First-principles data

According to LAK on r2SCAN geometries, MgZnO2 (Pmc21) with Ta replacing 6.25% of the Mg atoms, i.e. 1.3×10²¹ Ta atoms per cm³ (ordered alloy, periodic array of neutral dopants, at the undoped r2SCAN lattice, site symmetry 1, no spin-orbit coupling) (remark: not checked against measurements; another form is close in energy, and other methods may prefer it) has a theoretical mean energy of the Ta d level in the gap (above the valence band edge) of 2.23 eV, a theoretical bottom of the Ta d level in the gap (above the valence band edge) of 2.18 eV, a theoretical top of the Ta d level in the gap (above the valence band edge) of 2.27 eV, a filling of the Ta d level in the gap of 100 % and a share on Ta of the Ta d level in the gap of 31 %.

At the PBEsol on HSE06 geometries level, the point defect Nb_Hf in monoclinic HfO2 (charge 0, spin 1/2, about C1 symmetry, nucleus: Hf with 7 O at 2.03 to 2.26 Å, 3.28 Å from the atom with the most spin) shows an atomic spin population (Voronoi partitioning) of 0.001 electrons.

At the PBEsol on r2SCAN geometries level, Au on Nb's site in amorphous NbN (mean over sites) (remark: not checked against measurements; a learned potential made the glass) shows a substitutional energy with respect to bulk gold and bulk niobium of 3.41 eV.

According to ωB97M-V/SMD//B3LYP-D4, the attack of HF in water that breaks the Si-Si bond of Si(OH)3-Si(SiH3)(GeH3)2 (a model cluster for SiGe) (3 further explicit waters, etchant at 1 mol/L, associative path) (remark: this method missed its lab check) has an overall free-energy barrier ΔG‡ (25 °C, largest climb from the reactants or any earlier minimum) of 54.5 kJ mol⁻¹, a log10 of the per-bond transition state theory rate in s⁻¹ at 25 °C in 1 M etchant of 3.3 and a log_10 of the second-order transition-state theory rate constant per bond in M⁻¹ s⁻¹ (25 °C, dilute limit) of 3.3.

According to PBEsol on HSE06 geometries, the Al_Zr–Y_Zr pair in m-ZrO2 (charge -1, spin 1/2, about C1 symmetry, nucleus: Y with 7 O at 2.16 to 2.57 Å, part of the defect, 2.57 Å from the atom with the most spin) (remark: this charge is never the stable one) has an atomic spin population (Voronoi partitioning) of 0.009 electrons.

According to PW6B95-D3(BJ)//ωB97X-D3(BJ), TiF4 + CH3C(O)OH → Ti(CH3C(O)O)F3 + HF (protonolysis, gas phase) (remark: the same calculation in ωB97M-V missed its lab check on transition metals' reaction enthalpies) has a heat of reaction ΔH at 298 K of 23.7 kJ mol⁻¹.

According to r2SCAN+rVV10 on rev-vdW-DF2 geometries, an ordered monolayer of the amine C10H6F17N (R-NH2 → RNH2*, R = 1H,1H,2H,2H-perfluorodecyl) on bare Rh(111) substrate (2.3 molecules per nm², 1 per cell) (remark: not checked against measurements) has an energy change per molecule on reaction of the gas with the uncoated surface (negative if energy is released) of -2.28 eV and a φ (uncoated substrate) of 5.24 eV.

According to r2SCAN, (Na, B)-codoped w-ZnO with Na on 8.33% and B on 8.33% of cation sites (stress-free, one quasi-random Zn40Na4B4O48 cell, single domain) (remark: the same calculation in r2SCAN+rVV10 missed its lab check) has a piezoelectric coefficient d33 of 15.0 pm/V, a piezoelectric coefficient d31 of -6.8 pm/V, a piezoelectric coefficient d15 of -12.1 pm/V and a d33,f with in-plane substrate clamping, along c of 7.93 pm/V.

According to LAK on r2SCAN geometries, a Zn atom (bonded to 4 O at 1.92 to 2.08 Å) in amorphous InGaZnO_x (In/Ga/Zn molar ratio 1/4/1) (defect-free, quenched sample 6) (remark: such values missed their lab check; a learned potential made the glass) has an electric quadrupole interaction constant C_Q(⁶⁷Zn) of -23.5 MHz.

According to r2SCAN, an O-vacancy defect close to the Al2O3 (amorphous)/ZnO(11-20) heterointerface (2.1 Å into the amorphous Al2O3 from interface 1, at a site bonded to 3 Al) (remark: one site in one model; shallow levels aren't counted; a lower structure may be missing) has a stable charge state across the ZnO band gap of 2 e.

At the RPBE//rev-vdW-DF2 level, CH3OH on (CH3)3CN-precovered Mo(110) (2.9 (CH3)3CN/nm²) (1.75 nm² cell) (remark: the same calculation in rev-vdW-DF2 missed its lab check on clean surfaces) shows a chemisorption or physisorption energy (negative if bound) of 0.48 eV.

According to transition-state theory on RPBE with PBEsol's prefactor, a lone Ru adatom at a B step of Ru(0001) whose edge carries Ni in every third site, the step having a triangular microfacet (remark: the same calculation in r2SCAN+rVV10 missed its lab check on barriers; functionals disagree on its spin; the added element's arrangement is assumed) has a k_hop,down per path (T = 25 °C) of 1000 s⁻¹, a k_hop,down per path (T = 100 °C) of 80000 s⁻¹, a k_hop,down per path (T = 250 °C) of 1.2e+07 s⁻¹ and a k_hop,down per path (T = 400 °C) of 1.8e+08 s⁻¹.